r2SCAN molecular dynamics run on clean Si(100)-p(2×2) with buckled dimers, one impact of a neutral 50 eV Ar atom, polar angle 30° from the surface normal, flight line 0.69 Å from Si at the top and 1.27 Å from Si 1.4 Å down from the top, slab temperature 0 K, depth = distance below the highest host atom, negative if above (remark: one trajectory, not a mean) finished: total kinetic energy of the slab atoms after 24.8 fs = 24.66 eV, total kinetic energy of the slab atoms after 32.3 fs = 28.00 eV, total kinetic energy of the slab atoms after 94.3 fs = 19.11 eV, total kinetic energy of the slab atoms after 229.3 fs = 14.08 eV, total kinetic energy of the slab atoms after 376.3 fs = 13.12 eV, total kinetic energy of the slab atoms after 520.3 fs = 10.54 eV
r2SCAN molecular dynamics run on β-Si3N4(0001) with 6.0 NH2 and 6.0 NH groups per nm², Cl-substituted at 6.0 NH2 sites per nm², one impact of a neutral 50 eV Ar atom, incidence normal to the surface, impact site 0.1 Å from the uppermost Si atom, passing 1.00 Å from Cl sitting 1.7 Å above the top and 0.10 Å from Si sitting 0.1 Å below the top, target at 0 K, depths relative to the host's topmost atom, positive down (remark: one trajectory, not a mean) finished: total kinetic energy of the slab atoms after 0.8 fs = 0.00 eV, total kinetic energy of the slab atoms after 5 fs = 0.00 eV, total kinetic energy of the slab atoms after 9.2 fs = 0.01 eV, total kinetic energy of the slab atoms after 13.4 fs = 0.28 eV, total kinetic energy of the slab atoms after 18.8 fs = 5.75 eV, total kinetic energy of the slab atoms after 25.3 fs = 18.88 eV
r2SCAN molecular dynamics run on trimethylsilylated amorphous SiO2 (2.1 OSiMe3 and 2.1 OH per nm²), one impact of a neutral 50 eV Ar atom, target at 0 K, bombarded at normal incidence, line of incidence 1.65 Å from H (1.5 Å above the surface) and 0.92 Å from O (1.2 Å deep), depth zero at the highest host atom, negative on the vacuum side (remark: the total energy wasn't well conserved; one trajectory, not a mean; a learned potential made the glass) finished: total kinetic energy of the slab atoms after 26.2 fs = 1.36 eV, total kinetic energy of the slab atoms after 29.8 fs = 5.37 eV, total kinetic energy of the slab atoms after 73.1 fs = 17.79 eV, total kinetic energy of the slab atoms after 162.6 fs = 20.25 eV, total kinetic energy of the slab atoms after 278.9 fs = 17.49 eV, total kinetic energy of the slab atoms after 393.7 fs = 14.91 eV